{"formula": "Gd2Pd6In", "sg": "P-3m1, no. 164", "xc": "MACE-MPA-0 (machine-learned potential)", "ΔE_f [eV atom⁻¹]": -0.74}
{"formula": "Sc2Te3", "sg": "R-3c, no. 167", "xc": "SevenNet-l3i5+D3(BJ) (machine-learned potential)", "ΔE_f [eV atom⁻¹]": -1.23}
{"formula": "ZrTiMo2Ge2", "sg": "Pmn21, no. 31", "xc": "DFT-LDA", "remark": "doubtful: it includes the strain energy of another functional's geometry", "ΔE_f [eV atom⁻¹]": -0.56}
{"formula": "Ca8Y", "sg": "I4/mmm, no. 139", "xc": "DFT (PBEsol)", "ΔE_f [eV atom⁻¹]": 0.06}
{"formula": "Mn2Co8Al5In", "sg": "P2/m", "xc": "SevenNet-0 (machine-learned potential)", "ΔE_f [eV atom⁻¹]": -0.38}
{"formula": "NiCu2Al", "sg": "I4/mmm", "xc": "DFT (PBEsol)", "ΔE_f [eV atom⁻¹]": -0.28}
{"formula": "AgMnBr3", "sg": "C2/m, no. 12", "xc": "SOGGA", "remark": "doubtful: it includes the strain energy of another functional's geometry", "ΔE_f [eV atom⁻¹]": -0.61}
{"formula": "Al2B5N7", "sg": "C2, no. 5", "xc": "DFT (r2SCAN)", "ΔE_f [eV atom⁻¹]": -1.15}
{"formula": "ThIrBi", "sg": "F-43m, no. 216", "xc": "r²SCAN+SOC", "ΔE_f [eV atom⁻¹]": -0.82}
{"formula": "BaCdBiF", "sg": "P4/nmm, no. 129", "xc": "SevenNet-l3i5+D3(BJ) (machine-learned potential)", "ΔE_f [eV atom⁻¹]": -1.79}
{"formula": "NbAl2W12", "sg": "I4/m", "xc": "SevenNet-l3i5 (machine-learned potential)", "ΔE_f [eV atom⁻¹]": -0.03}
{"formula": "LaAu4", "sg": "I4/mmm, no. 139", "xc": "vdW-DF", "ΔE_f [eV atom⁻¹]": -0.61}
{"formula": "Hf6CuAs2", "sg": "P-62m, no. 189", "xc": "DFT (PBEsol)", "ΔE_f [eV atom⁻¹]": -0.62}
{"formula": "Mg2LaCo9", "sg": "R-3m, no. 166", "xc": "DFT (r2SCAN)", "remark": "doubtful: it includes the strain energy of another functional's geometry", "ΔE_f [eV atom⁻¹]": 0.02}
{"formula": "Hf4ZrSe10", "sg": "C2/m, no. 12", "xc": "PET-OMAD-S+D3(BJ) (machine-learned potential)", "ΔE_f [eV atom⁻¹]": -1.31}
{"formula": "V5WRu4", "sg": "P4/mmm, no. 123", "xc": "r²SCAN+SOC", "remark": "doubtful: it includes the strain energy of another functional's geometry", "ΔE_f [eV atom⁻¹]": -0.27}